Crystal  Symmetry  Case  Theory  Remark  Result
Ba3ScTe5  #193  holes  HSE06 with spin–orbit coupling  -  Seebeck coefficient at 600 K (doping 1e+20 per cm³) 1 μV/K
TiGeTe6  #12  electrons  r2SCAN with spin–orbit coupling  The undoped crystal's own electrons and holes change the coefficient by 10 μV/K or more up to 10¹⁹ per cm³ at 600 K and up to 10²⁰ at 900 K, and the second set's often at heavier doping and lower temperature too. Those values hang on the gap, and on giving electrons and holes the same relaxation time. r2SCAN usually makes a gap too narrow. HSE06 gives these bands a gap of 0.48 eV  Seebeck coefficient at 600 K (doping 1e+21 per cm³) -59 μV/K
CaPtO3  #63  electrons  HSE06 with spin–orbit coupling  -  Seebeck coefficient at 600 K (doping 1e+18 per cm³) -768 μV/K; Seebeck coefficient at 600 K (doping 1e+19 per cm³) -570 μV/K; Seebeck coefficient at 600 K (doping 1e+20 per cm³) -372 μV/K; Seebeck coefficient at 600 K (doping 1e+21 per cm³) -184 μV/K
sodium cuprate(III)  #12  holes  HSE06 with spin–orbit coupling  -  Seebeck coefficient at 600 K (doping 1e+18 per cm³) 832 μV/K; Seebeck coefficient at 600 K (doping 1e+19 per cm³) 634 μV/K; Seebeck coefficient at 600 K (doping 1e+20 per cm³) 437 μV/K; Seebeck coefficient at 600 K (doping 1e+21 per cm³) 252 μV/K
K3Cu3As2  #166  holes  HSE06 with spin–orbit coupling  -  Seebeck coefficient at 600 K (doping 1e+18 per cm³) 749 μV/K; Seebeck coefficient at 600 K (doping 1e+19 per cm³) 550 μV/K; Seebeck coefficient at 600 K (doping 1e+20 per cm³) 353 μV/K; Seebeck coefficient at 600 K (doping 1e+21 per cm³) 163 μV/K
Ag2CdO4  #88  holes  HSE06 with spin–orbit coupling  The holes are so heavy that they may hop rather than move in bands, which the calculation assumes  Seebeck coefficient at 600 K (doping 1e+18 per cm³) 865 μV/K; Seebeck coefficient at 600 K (doping 1e+19 per cm³) 667 μV/K; Seebeck coefficient at 600 K (doping 1e+20 per cm³) 469 μV/K; Seebeck coefficient at 600 K (doping 1e+21 per cm³) 271 μV/K
lithium bifluoride  #166  holes  HSE06 with spin–orbit coupling  -  Seebeck coefficient at 600 K (doping 1e+18 per cm³) 911 μV/K; Seebeck coefficient at 600 K (doping 1e+19 per cm³) 713 μV/K; Seebeck coefficient at 600 K (doping 1e+20 per cm³) 515 μV/K; Seebeck coefficient at 600 K (doping 1e+21 per cm³) 317 μV/K
InTeS  P21/c  holes  r2SCAN with spin–orbit coupling  The undoped crystal's own electrons and holes change the coefficient by 10 μV/K or more up to 10¹⁹ per cm³ at 300 K, up to 10²⁰ at 600 K and up to 10²⁰ at 900 K, and the second set's often at heavier doping and lower temperature too. Those values hang on the gap, and on giving electrons and holes the same relaxation time. r2SCAN usually makes a gap too narrow. HSE06 gives these bands a gap of 0.46 eV  Seebeck coefficient at 600 K (doping 1e+18 per cm³) 34 μV/K
Ca2BiGaO6  #14  holes  HSE06 with spin–orbit coupling  -  Seebeck coefficient at 600 K (doping 1e+18 per cm³) 851 μV/K; Seebeck coefficient at 600 K (doping 1e+19 per cm³) 653 μV/K; Seebeck coefficient at 600 K (doping 1e+20 per cm³) 454 μV/K; Seebeck coefficient at 600 K (doping 1e+21 per cm³) 258 μV/K
rhombohedral Sb2Se3  R-3m  electrons  r2SCAN with spin–orbit coupling  The undoped crystal's own electrons and holes change the coefficient by 10 μV/K or more up to 10¹⁸ per cm³ at 300 K, up to 10¹⁹ at 600 K and up to 10¹⁹ at 900 K, and the second set's often at heavier doping and lower temperature too. Those values, of which some even have their sign reversed, hang on the gap, and on giving electrons and holes the same relaxation time. r2SCAN usually makes a gap too narrow. HSE06 gives these bands a gap of 0.19 eV  Seebeck coefficient at 600 K (doping 1e+18 per cm³) -41 μV/K
K2PtTe2  #71  holes  HSE06 with spin–orbit coupling  -  Seebeck coefficient at 600 K (doping 1e+18 per cm³) 637 μV/K; Seebeck coefficient at 600 K (doping 1e+19 per cm³) 439 μV/K; Seebeck coefficient at 600 K (doping 1e+20 per cm³) 247 μV/K; Seebeck coefficient at 600 K (doping 1e+21 per cm³) 98 μV/K
Sb2Te5  #12  electrons  r2SCAN with spin–orbit coupling  The undoped crystal's own electrons and holes change the coefficient by 10 μV/K or more up to 10¹⁹ per cm³ at 600 K and up to 10¹⁹ at 900 K, and the second set's often at heavier doping and lower temperature too. Those values hang on the gap, and on giving electrons and holes the same relaxation time. r2SCAN usually makes a gap too narrow. HSE06 gives these bands a gap of 0.49 eV  Seebeck coefficient at 600 K (doping 1e+21 per cm³) -69 μV/K